* monoclinic TaNiPt [No. 12], at 1.5 GPa: r²SCAN first-shell Ta bond distance (max.) 2.819 Å, volumetric strain -0.612 %